DFT results

formula, symmetry, system, theory, remark, result
Ba₂TiSe₂S₂, "I4/mmm, tetragonal", p-type transport, HSE06 + SOC, -, Seebeck coefficient at 600 K and a carrier concentration of 1e+18 cm⁻³ -47 μV K⁻¹; Seebeck coefficient at 600 K and a carrier concentration of 1e+19 cm⁻³ 323 μV K⁻¹; Seebeck coefficient at 600 K and a carrier concentration of 1e+20 cm⁻³ 198 μV K⁻¹; Seebeck coefficient at 600 K and a carrier concentration of 1e+21 cm⁻³ 112 μV K⁻¹
high-temperature barium metagermanate, -, p-type transport, r²SCAN + SOC, "The holes are so heavy that they may hop rather than move in bands, which the calculation assumes", Seebeck coefficient at 600 K and a carrier concentration of 1e+18 cm⁻³ 849 μV K⁻¹; Seebeck coefficient at 600 K and a carrier concentration of 1e+19 cm⁻³ 651 μV K⁻¹; Seebeck coefficient at 600 K and a carrier concentration of 1e+20 cm⁻³ 453 μV K⁻¹; Seebeck coefficient at 600 K and a carrier concentration of 1e+21 cm⁻³ 255 μV K⁻¹
Bi₄GeS₇, "Cm, monoclinic", CB electrons, HSE06 + SOC, -, Seebeck coefficient at 600 K and a carrier concentration of 1e+18 cm⁻³ -406 μV K⁻¹; Seebeck coefficient at 600 K and a carrier concentration of 1e+19 cm⁻³ -239 μV K⁻¹; Seebeck coefficient at 600 K and a carrier concentration of 1e+20 cm⁻³ -89 μV K⁻¹
Ca2PO3N, Pnma, electrons, HSE06 + SOC, -, Seebeck coefficient at 600 K and a carrier concentration of 1e+18 cm⁻³ -512 μV K⁻¹; Seebeck coefficient at 600 K and a carrier concentration of 1e+19 cm⁻³ -316 μV K⁻¹; Seebeck coefficient at 600 K and a carrier concentration of 1e+20 cm⁻³ -140 μV K⁻¹; Seebeck coefficient at 600 K and a carrier concentration of 1e+21 cm⁻³ -67 μV K⁻¹
PtSe4, P21/c, electrons, r²SCAN + SOC, "The undoped crystal's own electrons and holes change the coefficient by 10 μV/K or more up to 10²¹ per cm³ at 300 K, up to 10²¹ at 600 K and up to 10²¹ at 900 K, and the second set's often at heavier doping and lower temperature too. Those values hang on the overlap, and on giving electrons and holes the same relaxation time. r2SCAN can close a real gap. HSE06 gives these bands no gap", Seebeck coefficient at 600 K and a carrier concentration of 1e+18 cm⁻³ -15 μV K⁻¹; Seebeck coefficient at 600 K and a carrier concentration of 1e+19 cm⁻³ -15 μV K⁻¹; Seebeck coefficient at 600 K and a carrier concentration of 1e+20 cm⁻³ -18 μV K⁻¹; Seebeck coefficient at 600 K and a carrier concentration of 1e+21 cm⁻³ -32 μV K⁻¹
Rb₂AgNbS₄, "Fddd, orthorhombic", p-type transport, HSE06 + SOC, -, Seebeck coefficient at 600 K and a carrier concentration of 1e+18 cm⁻³ 727 μV K⁻¹; Seebeck coefficient at 600 K and a carrier concentration of 1e+19 cm⁻³ 528 μV K⁻¹; Seebeck coefficient at 600 K and a carrier concentration of 1e+20 cm⁻³ 332 μV K⁻¹; Seebeck coefficient at 600 K and a carrier concentration of 1e+21 cm⁻³ 151 μV K⁻¹
Ba2NiPtO6, P-3m1, holes, HSE06 + SOC, -, Seebeck coefficient at 600 K and a carrier concentration of 1e+18 cm⁻³ 786 μV K⁻¹; Seebeck coefficient at 600 K and a carrier concentration of 1e+19 cm⁻³ 588 μV K⁻¹; Seebeck coefficient at 600 K and a carrier concentration of 1e+20 cm⁻³ 389 μV K⁻¹; Seebeck coefficient at 600 K and a carrier concentration of 1e+21 cm⁻³ 189 μV K⁻¹
Ba₃SrCa₂W₂O₁₂, "P1, triclinic", CB electrons, HSE06 + SOC, -, Seebeck coefficient at 600 K and a carrier concentration of 1e+18 cm⁻³ -691 μV K⁻¹; Seebeck coefficient at 600 K and a carrier concentration of 1e+19 cm⁻³ -493 μV K⁻¹; Seebeck coefficient at 600 K and a carrier concentration of 1e+20 cm⁻³ -298 μV K⁻¹; Seebeck coefficient at 600 K and a carrier concentration of 1e+21 cm⁻³ -116 μV K⁻¹
ordered ZnTe₀.₇₅Se₀.₂₅, "P-43m, cubic", CB electrons, r²SCAN + SOC, -, Seebeck coefficient at 600 K and a carrier concentration of 1e+18 cm⁻³ -413 μV K⁻¹; Seebeck coefficient at 600 K and a carrier concentration of 1e+19 cm⁻³ -227 μV K⁻¹; Seebeck coefficient at 600 K and a carrier concentration of 1e+20 cm⁻³ -85 μV K⁻¹
Ba2SrSc2O6, I4/mmm, holes, HSE06 + SOC, -, Seebeck coefficient at 600 K and a carrier concentration of 1e+18 cm⁻³ 633 μV K⁻¹; Seebeck coefficient at 600 K and a carrier concentration of 1e+19 cm⁻³ 435 μV K⁻¹; Seebeck coefficient at 600 K and a carrier concentration of 1e+20 cm⁻³ 240 μV K⁻¹; Seebeck coefficient at 600 K and a carrier concentration of 1e+21 cm⁻³ 94 μV K⁻¹
Cu₂ZnSnSeS₃, "P1, triclinic", p-type transport, HSE06 + SOC, -, Seebeck coefficient at 600 K and a carrier concentration of 1e+18 cm⁻³ 660 μV K⁻¹; Seebeck coefficient at 600 K and a carrier concentration of 1e+19 cm⁻³ 463 μV K⁻¹; Seebeck coefficient at 600 K and a carrier concentration of 1e+20 cm⁻³ 274 μV K⁻¹; Seebeck coefficient at 600 K and a carrier concentration of 1e+21 cm⁻³ 116 μV K⁻¹
tetragonal BaTiO3, P4mm, holes, r²SCAN + SOC, -, Seebeck coefficient at 600 K and a carrier concentration of 1e+18 cm⁻³ 717 μV K⁻¹; Seebeck coefficient at 600 K and a carrier concentration of 1e+19 cm⁻³ 518 μV K⁻¹; Seebeck coefficient at 600 K and a carrier concentration of 1e+20 cm⁻³ 321 μV K⁻¹; Seebeck coefficient at 600 K and a carrier concentration of 1e+21 cm⁻³ 131 μV K⁻¹
CaYCuSeS₂, "Cmcm, orthorhombic", CB electrons, r²SCAN + SOC, -, Seebeck coefficient at 600 K and a carrier concentration of 1e+18 cm⁻³ -581 μV K⁻¹; Seebeck coefficient at 600 K and a carrier concentration of 1e+19 cm⁻³ -384 μV K⁻¹; Seebeck coefficient at 600 K and a carrier concentration of 1e+20 cm⁻³ -193 μV K⁻¹; Seebeck coefficient at 600 K and a carrier concentration of 1e+21 cm⁻³ -57 μV K⁻¹
Mg₂Al₂Te₂Se₃, "P-3m1, trigonal", p-type transport, r²SCAN + SOC, -, Seebeck coefficient at 600 K and a carrier concentration of 1e+18 cm⁻³ 621 μV K⁻¹; Seebeck coefficient at 600 K and a carrier concentration of 1e+19 cm⁻³ 425 μV K⁻¹; Seebeck coefficient at 600 K and a carrier concentration of 1e+20 cm⁻³ 245 μV K⁻¹; Seebeck coefficient at 600 K and a carrier concentration of 1e+21 cm⁻³ 112 μV K⁻¹
La₃Si₃Cl₂, "C2/m, monoclinic", CB electrons, HSE06 + SOC, -, Seebeck coefficient at 600 K and a carrier concentration of 1e+18 cm⁻³ -12 μV K⁻¹; Seebeck coefficient at 600 K and a carrier concentration of 1e+19 cm⁻³ -11 μV K⁻¹; Seebeck coefficient at 600 K and a carrier concentration of 1e+20 cm⁻³ -11 μV K⁻¹; Seebeck coefficient at 600 K and a carrier concentration of 1e+21 cm⁻³ -10 μV K⁻¹
CdZnGe₂As₄, "I-4, tetragonal", CB electrons, r²SCAN + SOC, "The undoped crystal's own electrons and holes change the coefficient by 10 μV/K or more up to 10¹⁸ per cm³ at 600 K and up to 10¹⁸ at 900 K, and the second set's often at heavier doping and lower temperature too. Those values hang on the gap, and on giving electrons and holes the same relaxation time. r2SCAN usually makes a gap too narrow. HSE06 gives these bands a gap of 0.69 eV", Seebeck coefficient at 600 K and a carrier concentration of 1e+18 cm⁻³ -164 μV K⁻¹; Seebeck coefficient at 600 K and a carrier concentration of 1e+19 cm⁻³ -77 μV K⁻¹